Simulation summary

r2SCAN on r2SCAN+rVV10 geometries gives the adsorbed product of the step N2H4 → NHNH2* + H* (N2H4 dissociates at a bond to H) on bare Cu(100) (coverage 0.99 per nm²) (remark: the product may have lower forms) a surface work function in the presence of the adsorbate of 3.73 eV. r2SCAN on r2SCAN+rVV10 geometries predicts that intact adsorbed MoOCl4 on clean C54 TiSi2(001) surface (coverage = 0.64/nm2) (remark: the thin slab distorts; the surface is metastable, as it has a lower form; partly dissociated, with a bond stretched by over 18%; at best metastable, as a reacted form is lower) has a surface work function in the presence of the adsorbate of 5.22 eV. r2SCAN on r2SCAN+rVV10 geometries predicts that reacted EtOH (split into C2H5O (on Ti) and H (on Ti)) on pristine Ti(0001) (coverage = 0.84/nm2) (remark: other products may be lower) has a surface work function in the presence of the adsorbate of 3.93 eV. r2SCAN on r2SCAN+rVV10 geometries gives the adsorbed product of the step Ta(NMe2)5 → Ta(NMe2)4* + NMe2* on pristine Ir(111) (coverage = 0.98/nm2) (remark: the product may have lower forms) a surface work function in the presence of the adsorbate of 3.37 eV. r2SCAN on r2SCAN+rVV10 geometries gives the adsorbed product of the step SiH4 → SiH3* + H* on pristine Pt(111) (coverage = 0.94/nm2) (remark: the program warned about the relaxation's electronic state; the product may have lower forms) a surface work function in the presence of the adsorbate of 5.67 eV. r2SCAN on r2SCAN+rVV10 geometries predicts that intact adsorbed tBuNH2 on pristine (010) facet of Pnma NiSi (smallest lattice constant b) (coverage = 0.89/nm2) (remark: the thin slab distorts; the surface is metastable, as it has a lower form) has a surface work function in the presence of the adsorbate of 3.58 eV. r2SCAN on r2SCAN+rVV10 geometries predicts that the adsorbed product of the step Ru(EtCp)2 → Ru(EtCp)* + EtCp* on pristine Ru(0001) (coverage = 0.99/nm2) (remark: the product may have lower forms) has a surface work function in the presence of the adsorbate of 3.59 eV. r2SCAN on r2SCAN+rVV10 geometries predicts that intact adsorbed benzaldehyde on pristine W(110) (coverage = 0.88/nm2) has a surface work function in the presence of the adsorbate of 4.15 eV. r2SCAN on r2SCAN+rVV10 geometries gives intact adsorbed SiH3 on CoSi2(111) (bare, Si-Co-Si termination) (coverage = 0.91/nm2) a surface work function in the presence of the adsorbate of 4.96 eV.